Computed values

petedunnite (ZnCaSi<sub>2</sub>O<sub>6</sub>) (C2/c, #15) was studied in DFT (r2SCAN), where its electron Fröhlich parameter α<sub>e</sub> equals 2.10, its polaronic binding energy of a conduction electron equals 146 meV, its electron polaron effective mass equals 0.63 m_0, its Fröhlich polaron coupling constant for holes equals 5.43, its stabilisation energy of the hole polaron equals 404 meV and its average LO phonon energy equals 68 meV.
Dy2ZnS4 (Pnma) was studied in DFT (r2SCAN), where its electron Fröhlich parameter α<sub>e</sub> equals 1.76, its polaronic binding energy of a conduction electron equals 65 meV, its electron polaron effective mass equals 0.89 m_0, its Fröhlich polaron coupling constant for holes equals 1.77, its stabilisation energy of the hole polaron equals 65 meV and its polaron mass for holes equals 0.97 m_0.
Within DFT (r2SCAN), CsAsF<sub>4</sub> (P2<sub>1</sub>, #4) is found to have an electron Fröhlich parameter α<sub>e</sub> of 9.83, a Fröhlich polaron coupling constant for holes of 24.3 and an average LO phonon energy of 27 meV.
Within r2SCAN+rVV10 and r2SCAN, K6CdTe4 (P63mc) is found to have an electron Fröhlich parameter α<sub>e</sub> of 1.72, a polaronic binding energy of a conduction electron of 31 meV, an electron polaron effective mass of 0.42 m_0, a Fröhlich polaron coupling constant for holes of 3.22, a stabilisation energy of the hole polaron of 60 meV and an average LO phonon energy of 18 meV.